First-principles data

(2×1)-reconstructed Si(100) carrying one H on every dimer atom, etch step (*Si)2(*SiH)SiH + H2O(g) + H2O(g) → (*Si)2(*SiH)Si(OH) + H2(g) + H2O(g) (H2O replacing H, with a second H2O as the proton's relay), 1.18 nm² slab cell / HSE06-D3(BJ)//r2SCAN+rVV10 (remark: r2SCAN+rVV10 missed its lab check on barriers) / activation barrier (from the adsorbed state): 1.29 eV / transition-state energy (relative to the separated reactants): 0.70 eV / reverse barrier (from the adsorbed products): 1.64 eV / overall barrier (largest rise from any state to a later one, desorption included): 1.29 eV
IrB (Cmcm) / r2SCAN+rVV10//rev-vdW-DF2 (remark: not checked against measurements) / harmonic free energy of formation at 200 °C: -0.256 eV/atom / harmonic free energy of formation at 300 °C: -0.258 eV/atom / harmonic free energy of formation at 400 °C: -0.261 eV/atom
monoclinic HfO2, O-site C neighboring O-site C (C_O–C_O), charge +2, on the O site with 3 Hf at 2.04 to 2.14 Å, atom: Hf with 5 O at 2.03 to 2.12 Å and 2 C at 2.34 to 2.35 Å, 2.3 Å from the defect / PBEsol ΔSCF on r2SCAN geometries (remark: such values missed their lab check, which had only other elements; the frozen core may make Hf's shifts 10 to 20% too large) / core-level Hf 4f binding-energy shift (relative to the perfect crystal): 0.50 eV
vaporization of solid ZnCl2 to ZnCl2(g), framework structure, space group I-42d, 2 formula units per primitive cell / r2SCAN+rVV10//rev-vdW-DF2 (remark: the same calculation in rev-vdW-DF2 missed its lab check on differences between like compounds) / static sublimation energy (no vibrations): 155.9 kJ/mol / sublimation enthalpy at 298 K: 152.4 kJ/mol
α-cristobalite SiO2(101) with 4.9 Q³ silanols per nm², ordered monolayer of the silanetriol C11H26O4Si (O-H* + R-Si(OH)3 → O-Si(OH)2R* + H2O, R = 11-hydroxyundecyl) / r2SCAN+rVV10 on rev-vdW-DF2 geometries (remark: this kind of calculation missed its lab check; the silanes aren't cross-linked) / packing density with the lowest energy per molecule (out of 2.45 and 4.9): 4.90 molecules/nm²
Mg in place of one Al atom in the top plane of the Al(111) surface / RPBE on rescaled rev-vdW-DF2 geometries (remark: the same calculation in rev-vdW-DF2 missed its lab check on pure metals) / substitution energy (Mg taken from solid Mg, Al returned to solid Al): -0.16 eV / segregation energy (from the like site 4.7 Å deep, negative if this site is favored): -0.29 eV
bare Mo(110), C atom (bonded to 2 H, C and S) of intact adsorbed EtSH, coverage 0.89 per nm² / r2SCAN ΔSCF on r2SCAN+rVV10 geometries (remark: not checked against measurements; at best metastable, as a reacted form is lower) / core-level C 1s binding-energy shift (relative to C bonded to 2 H, C and S in gaseous EtSH, after adding the adsorbate-free surface's work function): -1.73 eV / initial-state part of the C 1s shift (relative to C bonded to 2 H, C and S in gaseous EtSH, after adding the adsorbate-free surface's work function): 1.19 eV / final-state (screening) part of the C 1s shift (relative to C bonded to 2 H, C and S in gaseous EtSH, after adding the adsorbate-free surface's work function): -2.92 eV
gaseous AlBrI⁻, anion of: bromoiodoaluminium / ωB97M-V//ωB97X-D3(BJ) / ground-state spin multiplicity: 1
isolated neutral Cr–Sb atom pair, most stable electronic state found, E = 0 for the dissociated atoms / scalar-relativistic LDA (remark: not checked against measurements) / interaction energy (2.2 Å apart): -2.279 eV / interaction energy (2.4 Å apart): -2.580 eV
amorphous In2O3, In atom (bonded to 6 O; 2.52 Å from the defect) at interstitial H (charge +1; as a hydroxyl; nearest metals In at 2.5 Å, In at 2.5 Å, In at 2.6 Å, In at 2.7 Å and In at 2.8 Å) / LAK on r2SCAN geometries (remark: such values missed their lab check, which had only other elements; a learned potential made the glass) / quadrupole coupling C_Q of ¹¹⁵In: 124 MHz
(Si2Ga)≡N• dangling bond near the Si3N4/polar Al0.25Ga0.75N interfaces, 1.1 Å into the amorphous Si3N4 from interface 1, the metal face, (0001), of Al0.25Ga0.75N against Si3N4 / HSE06 hybrid DFT (remark: one site in one model; this method missed its lab check) / isotropic N-14 hyperfine coupling of the atom with the most spin (charge state 0): 39.0 MHz
NbNiP (Pnma), r2SCAN structure, axes b < a < c / r2SCAN + Boltzmann transport with a constant mean free path (remark: this method missed its lab check; the mean Hall coefficient's sign depends on the scattering that is assumed; the bands' parts of the mean Hall coefficient nearly cancel, so unequal scattering could change even its sign) / ordinary weak-field Hall coefficient at 295 K (negative if electron-like) (field along a): 15.7 ×10⁻¹⁰ m³/C / ordinary weak-field Hall coefficient at 295 K (negative if electron-like) (field along b): 15.4 ×10⁻¹⁰ m³/C / ordinary weak-field Hall coefficient at 295 K (negative if electron-like) (field along c): -24.5 ×10⁻¹⁰ m³/C / ordinary weak-field Hall coefficient at 295 K (negative if electron-like) (averaged over directions): 2.20 ×10⁻¹⁰ m³/C
NTi (Fm-3m), solute Ni atoms, Δμi ≤ 0 and vacancy E_f ≥ 0 as the only bounds on the rich limits, no limits from other compounds / PBEsol on r2SCAN geometries (remark: not checked against measurements) / equilibrium activation energy of diffusion as an interstitial, from its most stable site (Ti-rich): 4.74 eV / equilibrium activation energy of diffusion as an interstitial, from its most stable site (N-rich): 6.08 eV
Si–Si bond scission by OH⁻ in water for the silicon model cluster SiF3–SiH3, associative pathway, 3 additional explicit waters, etchant concentration 1 mol/L / PBE0-D3(BJ)/SMD//B3LYP-D4 (remark: this method missed its lab check; no saddle was found, so a constrained structure stands in for it) / Gibbs energy of the first transition state relative to the separated reactants (Si-O forms, 25 °C): 43.8 kJ/mol
the aqueous cleavage of the Hf-O bond of Hf(OH)3-OAl(OH)2(H2O) (a cluster model of doped or mixed HfO2) by H3PO4, 3 further explicit waters, etchant at 1 mol/L, an alternative to the lowest path found, a path on which the metal first binds the new group / ωB97M-V/SMD//B3LYP-D4 (remark: this method missed its lab check; the metal has fewer neighbors than in many solids, so may react far more easily than its film; the metal may hold too few waters; ωB97M-V's barriers on metals are below measured ones; forms with a further bridge, which can be much lower, were left out) / Gibbs energy barrier at 25 °C (largest rise from the reactants or any minimum reached first): 66.2 kJ/mol
perovskite CaHfO3, (001) film at -2% biaxial strain, space group P21/m, pseudocubic axes a ≤ b, single domain at 0 K and fixed strain / r2SCAN+rVV10 with PBEsol's Born charges and ε∞ (remark: not checked against measurements) / mean static permittivity: 25.1 / static permittivity normal to the film: 27.2 / static permittivity along a: 18.9 / static permittivity along b: 29.2 / static permittivity along c: 27.2
cuprite (Cu2O), O-site C (C_O) / r2SCAN with HSE06 band edges (remark: such peaks were too low in GaN) / emission peak if radiative (hole capture at charge -1): 1.19 eV
the gas-phase dissociative ionization e⁻ + SiH(OEt)3 → SiH(OEt)2 + OEt⁺ (rearranged) + 2 e⁻ / r2SCAN-D4//ωB97X-D3(BJ) (remark: not checked against measurements) / thermochemical threshold energy at 0 K: 11.28 eV
the gas-phase reaction Co(SiH3)(CO)4 → Co(CO)4 + SiH3 / a collision-limit estimate on CCSD(T)//PBE0-D3(BJ) (remark: not checked against measurements; a large T1 diagnostic) / log10 of an upper bound on the high-pressure rate constant in s⁻¹ (200 °C): -8.4 / log10 of an upper bound on the high-pressure rate constant in s⁻¹ (300 °C): -3.6 / log10 of an upper bound on the high-pressure rate constant in s⁻¹ (400 °C): -0.2
bare NiAl(110), surface Al atom (bonded to 6 Ni and 4 Al, and to C of the adsorbate; level with the adsorbate-free surface's top heavy atom) beside reacted GaEt3 (split into C4H10Ga (on Al and Ni) and C2H5 (on Al and Ni)), coverage 1.08 per nm² / PBEsol ΔSCF on r2SCAN+rVV10 geometries (remark: its lab check passed, but had no case like this; other products may be lower) / core-level Al 2p3/2 binding-energy shift (relative to the substrate's own line): 0.07 eV
beta-N4Si3 (P63/m), N-site O neighboring Si-site P (O_N–P_Si), charge 0, on the N site with 3 Si at 1.73 Å, atom: O with 2 Si at 1.64 Å, part of the defect / PBEsol ΔSCF on r2SCAN geometries (remark: such values missed their lab check) / core-level O 1s binding-energy shift (relative to O on N's site at charge +1): -2.40 eV
Zr substituting for Se in free-standing monolayer 1T-ZrSe2 / HSE06 hybrid DFT (remark: a shallow level, mostly set by the cell's size; depends on the cell's size; the same atoms are lower as another defect; such values missed their lab check) / transition level above valence band (+1/0): 1.04 eV / transition level below conduction band (+1/0): 0.16 eV / transition level relative to the vacuum level (+1/0): -5.13 eV
amorphous In-Ga-O with In:Ga = 1:1, O atom (bonded to 3 In and 1 Ga; to 4 In and 1 Ga without the defect; 2.62 Å from the defect) at an O vacancy holding one H (charge +1; as H on metal; the missing O was bonded to 4 In; nearest metals In at 2.2 Å, In at 2.3 Å, In at 2.4 Å, In at 2.5 Å and In at 3.7 Å) / LAK on r2SCAN geometries (remark: such values missed their lab check; a learned potential made the glass) / quadrupole coupling C_Q of ¹⁷O: 4.05 MHz
O-covered Ir(111) (0.25 ML, fcc sites, 2×2), N atom (bonded to 3 F, and to Ir of the surface) of intact adsorbed NF3, coverage = 0.98/nm2 / r2SCAN on r2SCAN+rVV10 geometries (remark: at best metastable, as a reacted form is lower) / Bader charge of N (ground state): 0.76 e / Bader charge of N (with the core hole, counting its charge): 0.34 e / adsorbate's gain of Bader electrons with the core hole (which overstates the charge transfer): 0.99